{"formula": "Bi4S3Se3", "sg": "#12", "xc": "PBE+D3(BJ)", "formation energy per atom [eV/atom]": -0.43}
{"formula": "W2Ta2SeSTe6", "sg": "Pm", "xc": "PBE", "remark": "doubtful: it relaxed to a cell whose proportions differ from the given one's by over 8%", "formation energy per atom [eV/atom]": -0.30}
{"formula": "MnBi2P2I2", "sg": "R-3m", "case": "sheet, 1 layer", "xc": "LDA", "remark": "doubtful: it includes the strain energy of another functional's geometry", "formation energy per atom [eV/atom]": -0.13}
{"formula": "Al3PN2", "sg": "Cmc21", "xc": "LDA", "remark": "doubtful: it includes the strain energy of another functional's geometry", "formation energy per atom [eV/atom]": -1.21}
{"formula": "BiMnSbTe4", "sg": "#160", "xc": "LDA", "formation energy per atom [eV/atom]": -0.10}
{"formula": "Mg5HgSSe5", "sg": "Cm", "xc": "PBE", "remark": "doubtful: it includes the strain energy of another functional's geometry", "formation energy per atom [eV/atom]": -1.10}
{"formula": "BrClNa2", "sg": "#166", "xc": "PBE+D4", "remark": "doubtful: it includes the strain energy of another functional's geometry", "formation energy per atom [eV/atom]": -1.88}
{"formula": "AlIn2N4Sc", "sg": "#47", "xc": "MACE-MPA-0 (machine-learned potential)", "formation energy per atom [eV/atom]": -0.54}
{"formula": "Cd5S3Se2", "sg": "#8", "xc": "PET-OMat-S (machine-learned potential)", "formation energy per atom [eV/atom]": -0.63}
{"formula": "Ba4Ge3In2Mg2Si", "sg": "#42", "xc": "r2SCAN", "formation energy per atom [eV/atom]": -0.54}
{"formula": "2H-S2W", "xc": "PBEsol", "remark": "doubtful: it includes the strain energy of another functional's geometry", "formation energy per atom [eV/atom]": -0.97, "experiment": "formation enthalpy -259.4 kJ/mol (hexagonal, 298 K)"}
{"formula": "BaPb2Ti3O9", "sg": "P3m1", "xc": "MACE-MPA-0 (machine-learned potential)", "formation energy per atom [eV/atom]": -2.72}
{"formula": "vacancy-ordered double perovskite Cl6Cs2Pt", "xc": "r2SCAN", "formation energy per atom [eV/atom]": -1.53}
{"formula": "Li4O3S", "sg": "#156", "xc": "MACE-MPA-0 (machine-learned potential)", "formation energy per atom [eV/atom]": -1.34}
{"formula": "Ge2PtSi2Ta2W", "sg": "#6", "xc": "r2SCAN", "remark": "doubtful: it includes the strain energy of another functional's geometry", "formation energy per atom [eV/atom]": -0.02}
{"formula": "chalcopyrite CuAlS2", "sg": "I-42d", "xc": "PET-OMat-S (machine-learned potential)", "formation energy per atom [eV/atom]": -0.82}
{"formula": "Ba2Hf3O12Sr2Zr", "sg": "#2", "xc": "MACE-MPA-0+D3(BJ) (machine-learned potential)", "formation energy per atom [eV/atom]": -3.58}
{"formula": "GeLaPt", "sg": "#109", "xc": "PBEsol", "remark": "doubtful: it includes the strain energy of another functional's geometry", "formation energy per atom [eV/atom]": -1.08}
{"formula": "CHf5NP3", "sg": "#8", "xc": "r2SCAN", "formation energy per atom [eV/atom]": -1.30}
{"formula": "1T-Se2Ti", "xc": "PET-OMat-S (machine-learned potential)", "remark": "doubtful: it includes the strain energy of another functional's geometry", "formation energy per atom [eV/atom]": -1.08}
{"formula": "Fe2CoNi", "sg": "Pmmm", "xc": "SevenNet-0 (machine-learned potential)", "formation energy per atom [eV/atom]": -0.05}
{"formula": "AsGaIn3Sb3", "sg": "#39", "xc": "PBEsol", "formation energy per atom [eV/atom]": -0.10}
{"formula": "Si4VW", "sg": "#65", "xc": "PET-OMAD-S (machine-learned potential)", "formation energy per atom [eV/atom]": -0.50}
{"formula": "HfS2Si2Zr", "sg": "#74", "xc": "r2SCAN", "remark": "doubtful: it includes the strain energy of another functional's geometry", "formation energy per atom [eV/atom]": -1.31}